* cubic gallium antimonide: r2SCAN+rVV10 compression modulus 56 GPa [observed: bulk modulus 56.3 GPa (zincblende)]
* rock-salt manganese telluride in Fm-3m: DFT-r2SCAN compression modulus 56 GPa [observed: MnTe (P63/mmc): bulk modulus 54 GPa]